First-principles data

compound, symmetry, functional, remark, result
Tc3Sb3As4, "Im-3m, #229", r²SCAN+rVV10, -, volume 18.6 Å³/atom
Tb4Zr2N5, R-3m, DFT-r2SCAN, -, volume 15.3 Å³/atom
Au9PdTa10N8, "Pmm2, #25", DFT-r2SCAN, -, density 16.57 g/cm³; energy above competing phases 50 meV/atom; cohesive energy 6.19 eV/atom; states at Fermi level 0.14 per eV per atom
CeUSb2, P4/mmm, DFT-r2SCAN, -, volume 32.8 Å³/atom
Ba3Cu2ScInO5Te2, C2/m, an optimally tuned hybrid with spin-orbit coupling, -, theoretical band gap 1.91 eV
Rh2MoO6, P42/mnm, r²SCAN+U, -, shear modulus 101 GPa; Young's modulus 269 GPa
GdSb8B7F64 (010) surface, "Cm, #8", r²SCAN+rVV10, perhaps lowered by a distortion, surface energy 0.21 J/m2
wurtzite Ge0.5Si0.5, "P6_3mc, #186", r²SCAN+rVV10, -, volume 21.1 Å³/atom